Within optB88-vdW, trigonal PbGe₂SSe₂ (P-3m1) is found to have a volume per atom of 24.8 Å³ per atom.
Within DFT-r2SCAN, tetragonal ordered NaMg₀.₅Zn₀.₅As (P-4m2) is found to have a directionally averaged lattice thermal conductivity κL at 300 K of 2.465 W/mK, a phonon thermal conductivity perpendicular to the c-axis at 300 K of 2.876 W/mK, a c-axis lattice thermal conductivity at 300 K of 1.642 W/mK and a κl,avg (300 K, no isotope scattering) of 2.480 W/mK.
Within DFT-HSE06, tetragonal ordered Ba₀.₅Ca₀.₅Sr₂InO (I4/mmm) (applied [001]–[100] shear of +3.38%) (remark: without LO-TO splitting) is found to have a highest Γ-point phonon frequency of 303 cm-1.
rhombohedral MgZrO₃ (R32) was studied in PET-OMAD-S (machine-learned potential), where its directionally averaged lattice thermal conductivity κL at 300 K equals 8.199 W/mK, its phonon thermal conductivity perpendicular to the c-axis at 300 K equals 6.812 W/mK, its c-axis lattice thermal conductivity at 300 K equals 10.97 W/mK and its κl,avg (300 K, no isotope scattering) equals 8.281 W/mK.
Within DFT-HSE06, monoclinic Al₂In₂SnO₈ (C2/m) (remark: doubtful: it includes the strain energy of another functional's geometry) is found to have a mixing energy relative to In₄SnO₈ and Al₄SnO₈ in the C2/m structure of -31.04 meV per atom.
In the lab, TaGe2 (P6222) shows a = 4.958, c = 6.751 Å (CrSi2 type) and a density of 11.392 g/cm³ (CrSi2 type, X-ray density). TaGe2 (P6222) was studied in DFT-PBEsol, where its unit-cell edge length a equals 4.942 Å, its c equals 6.730 Å, its mass density equals 11.42 g/cm3, its avg. NN distance rNN equals 2.652 Å and its average distance between Ge and its 10 nearest neighbours equals 2.774 Å.
trigonal RbCaSbI₆ (P312) (+1.5% biaxial strain parallel to (0001)) was studied in DFT-r2SCAN, where its strain-induced change in total energy equals 1.321 meV per atom and its mean in-plane stress (negative in compression) equals 0.300 GPa.
orthorhombic Au₃NbSe₂Te₂ (Cmm2) was studied in DD-r2SCANH, where its calculated smallest direct gap equals 1.990 eV.
Within PET-OMAD-S (machine-learned potential), monoclinic ZrSnO₄ (C2/c) is found to have a volume per atom of 11.4 Å³ per atom.
Within DFT-r2SCAN, rhombohedral BaCuAl₂ (R-3m) (lattice parameters set to BaPtAl₂ values) (remark: doubtful) is found to have a basal-plane Drude plasma energy ħω_p of 5.012 eV and an intraband plasma energy for polarisation parallel to the c axis of 3.504 eV.
Within MACE-MPA-0 (machine-learned potential), hexagonal LuAuSi (P6₃/mmc) is found to have an elastic stiffness coefficient c44 of 49.42 GPa, a Poisson's ratio (Voigt–Reuss–Hill average) of 0.301, a speed of sound (longitudinal, polycrystalline) of 3.727 km s⁻¹, a vt (polycrystal) of 1.990 km s⁻¹ and a Debye temperature from elastic constants of 246.4 K.
Within DFT-r2SCAN, Y4Sc (I4/m) is found to have a formation enthalpy of 0.07 eV atom⁻¹.
Within PET-OMAD-S (machine-learned potential), tetragonal AuGaSe₂ (P4₂/m) is found to have a lowest optical phonon frequency at Γ (imaginary shown as negative) of 46.75 cm-1.
Within r2SCAN+SOC, monoclinic Ta₂NbN₃ (Cm) is found to have a DOS within ~0.2 eV of EF of 0.030 states/eV per atom.
tetragonal ordered K₀.₅Na₀.₅TlSi (P4mm) was studied in DFT (LDA), where its calculated band-gap energy equals 0.00 eV.
Al3P2Sb (I-4m2) (on the lattice of Al3P2As) was studied in PET-OMat-S (machine-learned potential) (remark: without LO-TO splitting), where its highest Γ-point phonon frequency equals 446 cm-1.
trigonal ordered Hf₀.₅Ti₁.₅SiC₃ (P3m1) was studied in DFT-HSE06, where its calculated smallest direct gap equals 1.507 eV.
PdGa2 (Fm-3m) was studied in DFT-r2SCAN, where its DOS within ~0.2 eV of EF equals 0.353 states/eV per atom, its mean carrier speed at the Fermi energy equals 11.61 10⁵ m/s, its VRH shear modulus G equals 16.41 GPa, its E_VRH equals 46.93 GPa, its elastic stiffness coefficient c11 equals 126.9 GPa and its elastic stiffness coefficient c12 equals 103.4 GPa.
Within DFT-PBEsol, monoclinic AcLaTl₂Se₄ (P2/m) is found to have a volume per atom of 31.9 Å³ per atom.
Within DFT-HSE06, monoclinic Cs₄PI (C2/m) is found to have a calculated band-gap energy of 0.44 eV.
Within DFT-HSE06, tetragonal Zr₂FeHg (P4/mmm) (remark: doubtful: it relaxed to a cell whose proportions differ from the given one's by over 8%) is found to have a formation enthalpy of -0.15 eV atom⁻¹.
Within optPBE-vdW, monoclinic Be₂Si₂Bi₃Sb (C2) is found to have a formation enthalpy of 0.25 eV atom⁻¹.
CdGaAlSeS2Te (P1) (on the lattice of MgGaAlSeS2Te) was studied in DFT-r2SCAN, where its static relative permittivity equals 9.2.
trigonal BaInGeH (P3m1) (lattice parameters set to SrInGeH values) was studied in DFT-PBEsol, where its lowest optical phonon frequency at Γ (imaginary shown as negative) equals 106.7 cm-1.